Computed values

* PbNiOsO6 (P312): r2SCAN+U volume per atom 13.1 A^3/atom